DFT results

At the r2SCAN+U level, strontium copper vanadium oxide (Sr7Cu16VO24) (space group P1, No. 1) (remark: the magnetic order is undecided) shows a maximum magnetic moment on an individual atom of 1.47 Bohr magnetons and a magnetic polarization J of 0.06 T.
At the r²SCAN level, TiPd2Zn (space group I4/mmm) shows an incompressibility of 173 GPa.
According to r²SCAN, Ti5Sn intermetallic (space group Cmcm, No. 63) has an enthalpy of formation of -0.21 eV/atom.
At the r²SCAN level, the (110) C12A7 electride surface (space group I-43d, No. 220) shows a surface energy per unit area of 1.24 J m-2.
According to r²SCAN, Dy2AuZn16 (space group R3m) has an enthalpy of formation of -0.31 eV/atom.
At the the study of adsorption in HSE06+D4 (starting from r2SCAN's structures) level, the (100) surface plane of hafnon (hafnium silicate) shows an adsorption energy E_ads of CO calculated using HSE06 with the D4 dispersion correction of -0.55 eV, an adsorption energy E_ads of H2O calculated using HSE06 with the D4 dispersion correction of -1.11 eV and a ΔEad(CO) − ΔEad(H2O) from D4-corrected HSE06 of 0.56 eV.
At the r2SCAN+rVV10 level, samarium indium sulfide (SmInS3) (space group Pnma, No. 62) shows an incompressibility of 89 GPa.
According to PBEsol, the (20-21) surface plane of rhodium bismuth antimonide (Rh2BiSb) (space group P-6m2, No. 187) has a surface energy per unit area of 1.16 J m-2.
At the a fit to the RPA's screening (on r2SCAN's bands) level, Tl2Ge2Se5 (space group C2/c, No. 15) shows a reciprocal screening length of 1.16 Å⁻¹.
At the HSE06 level, MgFe(CO3)2 (space group R-3) shows a calculated Eg^dir of 3.94 eV.
At the r²SCAN level, Pt2Si2Sb (space group P63/mmc, No. 194) shows a net spin moment of 0.00 Bohr magnetons per atom.
At the HSE06 level, lanthanum zirconium oxide (La2ZrO5) (space group Pnma, No. 62) shows a net spin moment of 0.00 Bohr magnetons per atom.
According to r²SCAN, the (110) surface plane of TiRh2Be intermetallic (space group Fm-3m, No. 225) has a r²SCAN adsorption energy of C of 1.988 eV, an adsorption energy of CH3 calculated with the r²SCAN functional of 0.22 eV and a r2SCAN adsorption energy of C relative to that of CH3 of 1.77 eV.
According to RPBE, the (10-2) surface plane of nickel rhodium germanide (Ni3RhGe4) (space group P21/m, No. 11) (spin polarization neglected) has a surface energy per unit area of 1.15 J m-2.
According to r²SCAN, Zn8Ta15MoN32 (space group P1) has an enthalpy of formation of -0.95 eV/atom.
At the r²SCAN level, a neutral O vacancy in iridium molybdenum oxide (IrMoO6) (space group P21/c, No. 14) (at the O-rich extreme) shows an E_f of 1.47 eV.
According to r²SCAN, the (001) surface of BiZr2O2 (space group I4/mmm) (remark: on (001), next to O and Zr) has a H2 dissociation barrier starting from the gas-phase molecule at the r2SCAN level of 1.182 eV, an energy of dissociatively adsorbed H2 with adjacent fragments, using the r²SCAN functional of 0.85 eV and a H2 dissociation TS energy (r2SCAN) of 1.18 eV.
At the r²SCAN level, cesium gold silicide (CsAu3Si2) (space group P6/mmm, No. 191) shows an incompressibility of 71 GPa.
According to r2SCAN+rVV10, potassium vanadium oxide (K3V3O8) (space group P-3m1, No. 164) has a calculated bandgap energy of 0.75 eV.
At the PBEsol level, Zr5Sb3Se (space group P63/mcm, No. 193) shows a G of 57 GPa and a modulus of elasticity of 149 GPa.
At the r²SCAN level, CuGeAsS (space group R3m, No. 160) shows an incompressibility of 76 GPa.
According to r2SCAN+U, perovskite thulium orthochromite has an enthalpy of formation of -3.29 eV/atom.
According to r²SCAN, Al in an interstitial position in Zr2InN MAX phase has an Al binding energy (one added atom) of -2.06 eV, a voltage on addition of one Al atom of -0.69 V, a partial atomic volume of a single added Al atom of 12.6 Å³ and a difference in total cell magnetic moment (with minus without one interstitial Al atom) of 0.00 Bohr magnetons.
At the r2SCAN+rVV10 level, potassium silver tin selenide (K2Ag2SnSe4) (space group P2/c, No. 13) shows an enthalpy of formation of -0.75 eV/atom.